According to HSE06+SOC, the ZnSe0.1875Te0.8125–In0.1875Ga0.8125Sb heterointerface on a (110) GaSb substrate has a ΔE_v (ZnSe0.1875Te0.8125 relative to In0.1875Ga0.8125Sb) of -0.918 eV, a calculated band gap E_g of ZnSe0.1875Te0.8125 of 1.675 eV and a calculated band gap E_g of In0.1875Ga0.8125Sb of 0.452 eV.

According to HSE06+SOC, the Mg0.125Cd0.1875Zn0.6875O–Mg0.25Cd0.0625Zn0.6875O heterointerface on a (0001) Cd0.1875Zn0.8125O substrate (remark: this method failed a lab check: barrier for holes) has a ΔE_v (Mg0.125Cd0.1875Zn0.6875O relative to Mg0.25Cd0.0625Zn0.6875O) of 0.174 eV.

According to HSE06+SOC, the ZnO–Mg0.3125Cd0.1875Zn0.5O heterointerface on a (0001) ZnO substrate (remark: this method failed a lab check: barrier for holes) has a ΔE_v (ZnO relative to Mg0.3125Cd0.1875Zn0.5O) of 0.261 eV.

According to HSE06+SOC, the Si0.0625Ge0.9375–AlAs0.875Sb0.125 heterointerface on a (110) Ge substrate has a ΔE_v (Si0.0625Ge0.9375 relative to AlAs0.875Sb0.125) of 0.906 eV, a calculated band gap E_g of Si0.0625Ge0.9375 of 0.740 eV and a calculated band gap E_g of AlAs0.875Sb0.125 of 1.596 eV.

At the a dielectric-dependent hybrid+SOC level, β-Al0.75Ga1.25O3/β-Al1.5In0.5O3 on β-Al0.75Ga1.25O3(−201) (remark: this method failed a lab check: barrier for holes) shows a ΔE_v (β-Al0.75Ga1.25O3 relative to β-Al1.5In0.5O3) of -0.160 eV.

At the HSE06+SOC level, MgS0.3125Se0.5625Te0.125/InP on InP(110) shows a ΔE_v (MgS0.3125Se0.5625Te0.125 relative to InP) of -0.975 eV, a calculated band gap E_g of MgS0.3125Se0.5625Te0.125 of 3.104 eV and a calculated band gap E_g of InP of 1.384 eV.

According to a dielectric-dependent hybrid+SOC, the SrHf0.25Ti0.75O3–La0.5Bi0.5ScO3 heterointerface on a (001) BaTiO3 substrate has a ΔE_v (SrHf0.25Ti0.75O3 relative to La0.5Bi0.5ScO3) of -0.733 eV, a calculated band gap E_g of SrHf0.25Ti0.75O3 of 3.686 eV and a calculated band gap E_g of La0.5Bi0.5ScO3 of 3.818 eV.

According to a dielectric-dependent hybrid+SOC, the BiAl0.25Lu0.75O3–BaHf0.25Ti0.75O3 heterointerface on a (001) KTaO3 substrate has a ΔE_v (BiAl0.25Lu0.75O3 relative to BaHf0.25Ti0.75O3) of 1.119 eV, a calculated band gap E_g of BiAl0.25Lu0.75O3 of 3.492 eV and a calculated band gap E_g of BaHf0.25Ti0.75O3 of 3.464 eV.

At the a dielectric-dependent hybrid+SOC level, the KTaO3–LaAl0.75Lu0.25O3 heterointerface on a (001) SrTiO3 substrate shows a ΔE_v (KTaO3 relative to LaAl0.75Lu0.25O3) of -0.442 eV, a calculated band gap E_g of KTaO3 of 3.854 eV and a calculated band gap E_g of LaAl0.75Lu0.25O3 of 6.045 eV.

At the HSE06+SOC level, the Hg0.1875Cd0.8125S0.875Te0.125–InAs0.25P0.625Sb0.125 heterointerface on a (110) InAs substrate shows a ΔE_v (Hg0.1875Cd0.8125S0.875Te0.125 relative to InAs0.25P0.625Sb0.125) of -0.771 eV, a calculated band gap E_g of Hg0.1875Cd0.8125S0.875Te0.125 of 1.208 eV and a calculated band gap E_g of InAs0.25P0.625Sb0.125 of 0.541 eV.

According to HSE06+SOC, Zn0.875Mg0.125S/GaAs0.1875P0.8125 on Zn0.875Mg0.125S(110) has a ΔE_v (Zn0.875Mg0.125S relative to GaAs0.1875P0.8125) of -1.439 eV, a calculated band gap E_g of Zn0.875Mg0.125S of 3.468 eV and a calculated band gap E_g of GaAs0.1875P0.8125 of 1.916 eV.

According to HSE06+SOC, the In0.25Al0.75P–Ge heterointerface on a (110) MgS0.9375Te0.0625 substrate has a ΔE_v (In0.25Al0.75P relative to Ge) of -1.443 eV, a calculated band gap E_g of In0.25Al0.75P of 2.091 eV and a calculated band gap E_g of Ge of 0.573 eV.

According to HSE06+SOC, the In0.4375Al0.5625P–Hg0.0625Zn0.9375S0.6875Te0.3125 heterointerface on a (110) GaAs substrate has a ΔE_v (In0.4375Al0.5625P relative to Hg0.0625Zn0.9375S0.6875Te0.3125) of -0.185 eV, a calculated band gap E_g of In0.4375Al0.5625P of 2.196 eV and a calculated band gap E_g of Hg0.0625Zn0.9375S0.6875Te0.3125 of 1.876 eV.

At the HSE06+SOC level, the Al0.25Ga0.75P0.3125Sb0.6875–InP heterointerface on a (001) InP substrate shows a ΔE_v (Al0.25Ga0.75P0.3125Sb0.6875 relative to InP) of 0.836 eV and a calculated band gap E_g of InP of 1.384 eV.

According to a dielectric-dependent hybrid+SOC, the BiAl0.5Sc0.5O3–LaGaO3 heterointerface on a (001) SrTiO3 substrate has a ΔE_v (BiAl0.5Sc0.5O3 relative to LaGaO3) of 1.199 eV, a calculated band gap E_g of BiAl0.5Sc0.5O3 of 3.156 eV and a calculated band gap E_g of LaGaO3 of 5.777 eV.

At the a dielectric-dependent hybrid+SOC level, the β-Al1.25In0.25Ga0.5O3–β-Al1.25Ga0.75O3 heterointerface on a (001) β-Al1.25Ga0.75O3 substrate (remark: this method failed a lab check: barrier for holes) shows a ΔE_v (β-Al1.25In0.25Ga0.5O3 relative to β-Al1.25Ga0.75O3) of 0.055 eV.

At the HSE06+SOC level, Zn0.25Cd0.4375Mg0.3125Se/AlAs0.625Sb0.375 on InP(110) shows a ΔE_v (Zn0.25Cd0.4375Mg0.3125Se relative to AlAs0.625Sb0.375) of -1.199 eV, a calculated band gap E_g of Zn0.25Cd0.4375Mg0.3125Se of 2.133 eV and a calculated band gap E_g of AlAs0.625Sb0.375 of 1.568 eV.

At the a dielectric-dependent hybrid+SOC level, the β-Al0.75Ga1.25O3–β-Al1.25In0.25Ga0.5O3 heterointerface on a (010) β-Ga2O3 substrate (remark: this method failed a lab check: barrier for holes) shows a ΔE_v (β-Al0.75Ga1.25O3 relative to β-Al1.25In0.25Ga0.5O3) of 0.148 eV.

According to HSE06+SOC, the In0.125Ga0.875N–Al0.125Ga0.875N heterointerface on a (10−10) GaN substrate (remark: this method failed a lab check: barrier for holes) has a ΔE_v (In0.125Ga0.875N relative to Al0.125Ga0.875N) of 0.228 eV.

At the a dielectric-dependent hybrid+SOC level, the PbSnO3–K0.5Ag0.5NbO3 heterointerface on a (001) K0.5Ag0.5NbO3 substrate shows a ΔE_v (PbSnO3 relative to K0.5Ag0.5NbO3) of 0.199 eV, a calculated band gap E_g of PbSnO3 of 3.217 eV and a calculated band gap E_g of K0.5Ag0.5NbO3 of 2.731 eV.

According to HSE06+SOC, the GaN–Al0.875Ga0.125N heterointerface on a (0001) GaN substrate (remark: this method failed a lab check: barrier for holes) has a ΔE_v (GaN relative to Al0.875Ga0.125N) of 0.466 eV.

At the a dielectric-dependent hybrid+SOC level, the KTaO3–KNbO3 heterointerface on a (001) LaGaO3 substrate shows a ΔE_v (KTaO3 relative to KNbO3) of -0.198 eV, a calculated band gap E_g of KTaO3 of 3.861 eV and a calculated band gap E_g of KNbO3 of 2.989 eV.

According to a dielectric-dependent hybrid+SOC, BiScO3/SrHfO3 on PbZr0.5Sn0.5O3(001) has a ΔE_v (BiScO3 relative to SrHfO3) of 1.096 eV, a calculated band gap E_g of BiScO3 of 3.432 eV and a calculated band gap E_g of SrHfO3 of 6.433 eV.

According to HSE06+SOC, the Zn0.875Mg0.125S0.6875Te0.3125–AlAs heterointerface on a (110) Ge substrate has a ΔE_v (Zn0.875Mg0.125S0.6875Te0.3125 relative to AlAs) of -0.234 eV, a calculated band gap E_g of Zn0.875Mg0.125S0.6875Te0.3125 of 2.060 eV and a calculated band gap E_g of AlAs of 1.967 eV.